r²SCAN+rVV10 predicts that orthorhombic HfTe₄ [#66] has a crystallographic density Dx of 6.68 g/cc, an E_compound − E_competing phases of 104 meV/atom and a cohesive energy of the solid of 3.83 eV per atom.
r2SCAN meta-GGA predicts that tetragonal Fe₃Au₂Al₂ [#139] has a maximum on-site magnetic moment of 2.88 μ_B, a magnetization of 0.00 T, a magnitude of the spin polarisation of the Fermi-level density of states of 0.00 % and a min(E_non-FM) − EFM of -11 meV per magnetic atom.